Within r2SCAN, tetragonal Zr4AlGe (space group I422) is found to have a modulus of elasticity in shear of 74 GPa and a Young's modulus of 183 GPa.

Within HSE06, rhombohedral Ba3SeO6 (space group R-3) is found to have a Δn at 193 nm (HSE06 bands) of 0.083 and a HSE06 refractive index at 193 nm of 2.33.